Simulation summary

[r2SCAN meta-GGA] indium phosphide (InP), Sb(P), neutral: distance from Sb to In (the 4 nearest In) = 2.76 Å, stretching force constant between Sb and In (the 4 nearest In) = 6.0 eV/Å²